Calculated properties

Ag substituting for Mg in MgCu2 in P63/mmc (1 in 12) was studied in AM05 (remark: doubtful: it includes the strain energy of another functional's geometry), where its substitution energy equals 0.36 eV.

Within MACE-MPA-0 (machine-learned potential), Ge replacing As (Ge_As) (site 2 of 3) in La2AgCu3As4 in C222 (1 out of 12) is found to have a substitution energy of 0.14 eV.

Na replacing Li (Na_Li) in LiInP2O7 (lithium indium diphosphate) in P2_1 (1 out of 6) was studied in PBEsol+D3(BJ) (remark: doubtful: it includes the strain energy of another functional's geometry), where its substitution energy equals 0.14 eV.

Within HSE06+D3(BJ), Sb replacing Se (Sb_Se) in NbMoS3Se in P1 (1 out of 6) is found to have a substitution energy of 1.24 eV.

C replacing N (C_N) (site 5 of 8) in YSc4In3N8 in Pm (1 out of 16) was studied in MACE-MPA-0+D3(BJ) (machine-learned potential), where its substitution energy equals 2.68 eV.

Within r2SCAN+rVV10, B replacing In (B_In) (site 2 of 2) in In2GaAl3As6 in P3m1 (1 out of 8) (remark: doubtful: it includes the strain energy of another functional's geometry) is found to have a substitution energy of 1.47 eV.

Tl replacing Pb (Tl_Pb) (site 4 of 4) in Pb4Sn2S3Se3 in P1 (1 out of 8) was studied in r²SCAN (remark: doubtful), where its substitution energy equals 0.48 eV.

Within r²SCAN, Fe replacing Pt (Fe_Pt) in niggliite (PtSn) (1 out of 16) is found to have a substitution energy of 1.55 eV.

Within r²SCAN, Sn replacing Zr (Sn_Zr) in ZrSi2 (zirconium disilicide) in C2/c (1 out of 10) is found to have a substitution energy of 5.25 eV.

Within vdW-DF2, Sb substituting for Ge in Y3Al4Ge2 in P31m (1 in 6) (remark: doubtful: it includes the strain energy of another functional's geometry) is found to have a substitution energy of 0.51 eV.

Within HSE, Sc replacing Ba (Sc_Ba) in Ruddlesden-Popper Ba2ZrO4 in I4/mmm (1 out of 10) (remark: doubtful: it includes the strain energy of another functional's geometry) is found to have a substitution energy of 1.80 eV.

Within SevenNet-l3i5 (machine-learned potential), Zn substituting for Ga in Mg5Ga2 in C2/c (1 in 8) is found to have a substitution energy of 0.24 eV.

Within GGA-PBEsol, Ge replacing C (Ge_C) in Zr4RuAlC2 in P-6m2 (1 out of 8) is found to have a substitution energy of 2.87 eV.

Pb replacing Si (Pb_Si) (site 8 of 9) in Sn6GeSi9 in Cm (1 out of 27) was studied in PET-MAD-S 1.6 (machine-learned potential), where its substitution energy equals 0.37 eV.

Within rev-vdW-DF2, Pb replacing In (Pb_In) in Ti4AuInC2 in P-6m2 (1 out of 4) (remark: doubtful: it includes the strain energy of another functional's geometry) is found to have a substitution energy of 0.24 eV.

Within LDA, Rh replacing Pt (Rh_Pt) in Sr3ZnPtO6 in R-3c (1 out of 4) (remark: doubtful: it includes the strain energy of another functional's geometry) is found to have a substitution energy of -0.17 eV.